## W monomer on Ir(111)
r²SCAN+rVV10 results
adatom–Ir bond length (shortest) at the lowest-barrier diffusion transition state: 2.28 angstrom
adatom z coordinate at the saddle point of the easiest hop, with the clean surface's topmost atom at z = 0: 1.72 angstrom
Bader charge at the saddle point of the lowest-barrier hop: 0.84 e
abs(m_s) of the adatom from Hirshfeld partitioning, saddle point of the lowest-barrier hop: 0.00 μB